Computed values

Boltzmann equation in r²SCAN gives layered LiNbO2 a Wigner coherence term as a fraction of the total lattice thermal conductivity at 300 K (r2SCAN, Boltzmann transport) of 0.77 %, a ratio of κ_L in the most conductive direction to that in the least conductive at 300 K (Boltzmann transport, r²SCAN) of 5.17, a lowest directional κ_L at 300 K (r2SCAN, phonon BTE) of 5.32 W/mK, an average phonon broadening relative to mode frequency at 300 K from the BTE with the r2SCAN functional of 1.57 % and a directionally averaged lattice contribution to the thermal conductivity at 300 K (DFT, r2SCAN) of 20.12 W/mK.
Boltzmann equation in r²SCAN predicts that Th2S3-type Ti2O3 has a Wigner coherence term as a fraction of the total lattice thermal conductivity at 300 K (r2SCAN, Boltzmann transport) of 2.13 %, a ratio of κ_L in the most conductive direction to that in the least conductive at 300 K (Boltzmann transport, r²SCAN) of 1.85, a lowest directional κ_L at 300 K (r2SCAN, phonon BTE) of 14.12 W/mK, an average phonon broadening relative to mode frequency at 300 K from the BTE with the r2SCAN functional of 0.63 % and a directionally averaged lattice contribution to the thermal conductivity at 300 K (DFT, r2SCAN) of 18.7 W/mK. Experimentally, Ti2O3 (corundum type, R-3c) has a thermal conductivity of 4.4 W/(m K) (298 K, lattice part).
Boltzmann equation in r²SCAN predicts that CuMg2GaSe4 [I-42m] has a Wigner coherence term as a fraction of the total lattice thermal conductivity at 300 K (r2SCAN, Boltzmann transport) of 2.00 %, a lattice thermal conductivity anisotropy κ_max/κ_min at 300 K (r2SCAN) of 1.08, a lattice thermal conductivity along the least conductive direction at 300 K (r2SCAN) of 5.49 W/mK, an average frequency-normalised phonon broadening at 300 K at the r2SCAN level of 1.6 % and an average lattice thermal conductivity at 300 K from the Boltzmann transport equation with r2SCAN of 5.77 W/mK.
Boltzmann equation in r²SCAN+rVV10 predicts that Cu2 In1 Te3 [Cc] has a Wigner coherence term as a fraction of the total lattice thermal conductivity at 300 K (r2SCAN, Boltzmann transport) of 1.27 % and a mean phonon Γ/ω (r2SCAN+vdW, 300 K) of 1.2 %.
Boltzmann equation in r²SCAN predicts that Ba1 Ca2 Mg1 O8 Si2 [P-3] has a Wigner coherence term as a fraction of the total lattice thermal conductivity at 300 K (r2SCAN, Boltzmann transport) of 13.00 %, a ratio of κ_L in the most conductive direction to that in the least conductive at 300 K (Boltzmann transport, r²SCAN) of 1.18, a lattice thermal conductivity along the least conductive direction at 300 K (r2SCAN) of 3.11 W/mK, an average phonon broadening relative to mode frequency at 300 K from the BTE with the r2SCAN functional of 2.22 % and an average lattice thermal conductivity at 300 K from the Boltzmann transport equation with r2SCAN of 3.30 W/mK.
Boltzmann equation in r²SCAN gives In1 O9 Ta3 [P21/m] a Wigner coherence term as a fraction of the total lattice thermal conductivity at 300 K (r2SCAN, Boltzmann transport) of 26.98 %, a ratio of κ_L in the most conductive direction to that in the least conductive at 300 K (Boltzmann transport, r²SCAN) of 2.12, a lowest directional κ_L at 300 K (r2SCAN, phonon BTE) of 1.88 W/mK, an average phonon broadening relative to mode frequency at 300 K from the BTE with the r2SCAN functional of 3.67 % and a directionally averaged lattice contribution to the thermal conductivity at 300 K (DFT, r2SCAN) of 2.79 W/mK.
Boltzmann equation in r²SCAN gives MgZnSeS [P3m1] a Wigner coherence term as a fraction of the total lattice thermal conductivity at 300 K (r2SCAN, Boltzmann transport) of 0.40 %, a ratio of κ_L in the most conductive direction to that in the least conductive at 300 K (Boltzmann transport, r²SCAN) of 1.38, a lowest directional κ_L at 300 K (r2SCAN, phonon BTE) of 13.62 W/mK, an average phonon broadening relative to mode frequency at 300 K from the BTE with the r2SCAN functional of 1.03 % and a directionally averaged lattice contribution to the thermal conductivity at 300 K (DFT, r2SCAN) of 17.1 W/mK.
Boltzmann equation in r²SCAN gives ordered CuIn0.5Ga0.5Te2 [I-4] a Wigner coherence term as a fraction of the total lattice thermal conductivity at 300 K (r2SCAN, Boltzmann transport) of 1.12 %, a ratio of κ_L in the most conductive direction to that in the least conductive at 300 K (Boltzmann transport, r²SCAN) of 1.04, a lowest directional κ_L at 300 K (r2SCAN, phonon BTE) of 7.68 W/mK, an average phonon broadening relative to mode frequency at 300 K from the BTE with the r2SCAN functional of 1.23 % and an average lattice thermal conductivity at 300 K from the Boltzmann transport equation with r2SCAN of 7.87 W/mK.
Boltzmann equation in r²SCAN predicts that Al1 N1 has a Wigner coherence term as a fraction of the total lattice thermal conductivity at 300 K (r2SCAN, Boltzmann transport) of 0.00 %, a ratio of κ_L in the most conductive direction to that in the least conductive at 300 K (Boltzmann transport, r²SCAN) of 1.11, a lowest directional κ_L at 300 K (r2SCAN, phonon BTE) of 308.55 W/mK, an average phonon broadening relative to mode frequency at 300 K from the BTE with the r2SCAN functional of 0.20 % and a directionally averaged lattice contribution to the thermal conductivity at 300 K (DFT, r2SCAN) of 330.65 W/mK. Experimentally, Al1 N1 (P63mc) has a thermal conductivity of 170 W/(m K) (packaging material).
Boltzmann equation in r²SCAN+rVV10 predicts that In2 Sn1 Te1 [I-42d] has a Wigner coherence term as a fraction of the total lattice thermal conductivity at 300 K (r2SCAN, Boltzmann transport) of 2.00 %, a ratio of κ_L in the most conductive direction to that in the least conductive at 300 K (Boltzmann transport, r²SCAN) of 1.13, a lowest directional κ_L at 300 K (r2SCAN, phonon BTE) of 3.66 W/mK, an average phonon broadening relative to mode frequency at 300 K from the BTE with the r2SCAN functional of 2.00 % and an average lattice thermal conductivity at 300 K (r2SCAN+rVV10) of 4 W/mK.
Boltzmann equation in r²SCAN gives Al2 C1 S1 [I-42d] a Wigner coherence term as a fraction of the total lattice thermal conductivity at 300 K (r2SCAN, Boltzmann transport) of 0.40 %, a ratio of κ_L in the most conductive direction to that in the least conductive at 300 K (Boltzmann transport, r²SCAN) of 1.12, a lowest directional κ_L at 300 K (r2SCAN, phonon BTE) of 62.20 W/mK, an average frequency-normalised phonon broadening at 300 K at the r2SCAN level of 0.3 % and a directionally averaged lattice contribution to the thermal conductivity at 300 K (DFT, r2SCAN) of 64.62 W/mK.
Boltzmann equation in r²SCAN gives ordered AlSb0.5P0.5 [R3m] a Wigner coherence term as a fraction of the total lattice thermal conductivity at 300 K (r2SCAN, Boltzmann transport) of 0.15 %, a ratio of κ_L in the most conductive direction to that in the least conductive at 300 K (Boltzmann transport, r²SCAN) of 1.42, a lowest directional κ_L at 300 K (r2SCAN, phonon BTE) of 29.57 W/mK, an average phonon broadening relative to mode frequency at 300 K from the BTE with the r2SCAN functional of 0.41 % and a directionally averaged lattice contribution to the thermal conductivity at 300 K (DFT, r2SCAN) of 37.9 W/mK.
Boltzmann equation in r²SCAN predicts that Ba3SiO5 [I4/mcm] has a Wigner coherence term as a fraction of the total lattice thermal conductivity at 300 K (r2SCAN, Boltzmann transport) of 29.00 %, a ratio of κ_L in the most conductive direction to that in the least conductive at 300 K (Boltzmann transport, r²SCAN) of 1.08, a lowest directional κ_L at 300 K (r2SCAN, phonon BTE) of 1.30 W/mK, an average phonon broadening relative to mode frequency at 300 K from the BTE with the r2SCAN functional of 6.11 % and a directionally averaged lattice contribution to the thermal conductivity at 300 K (DFT, r2SCAN) of 1.37 W/mK.
Boltzmann equation in r²SCAN+rVV10 gives Be1 Cd1 Se2 [Pna21] a Wigner coherence term as a fraction of the total lattice thermal conductivity at 300 K (r2SCAN, Boltzmann transport) of 1.79 %, a ratio of κ_L in the most conductive direction to that in the least conductive at 300 K (Boltzmann transport, r²SCAN) of 1.19, a lowest directional κ_L at 300 K (r2SCAN, phonon BTE) of 5.97 W/mK, an average phonon broadening relative to mode frequency at 300 K from the BTE with the r2SCAN functional of 0.90 % and an average lattice thermal conductivity at 300 K from the Boltzmann transport equation with r2SCAN of 6.55 W/mK.
Boltzmann equation in r²SCAN+rVV10 gives AgMg2AlS4 [I-42m] a Wigner coherence term as a fraction of the total lattice thermal conductivity at 300 K (r2SCAN, Boltzmann transport) of 4.21 %, a ratio of κ_L in the most conductive direction to that in the least conductive at 300 K (Boltzmann transport, r²SCAN) of 1.01, a lowest directional κ_L at 300 K (r2SCAN, phonon BTE) of 3.77 W/mK, an average phonon broadening relative to mode frequency at 300 K from the BTE with the r2SCAN functional of 2.17 % and an average lattice thermal conductivity at 300 K (r2SCAN+rVV10) of 3.8 W/mK.
Boltzmann equation in r²SCAN predicts that Dy6 O1 Pt2 [P21/c] has a Wigner coherence term as a fraction of the total lattice thermal conductivity at 300 K (r2SCAN, Boltzmann transport) of 15.27 % and an average phonon broadening relative to mode frequency at 300 K from the BTE with the r2SCAN functional of 4.19 %.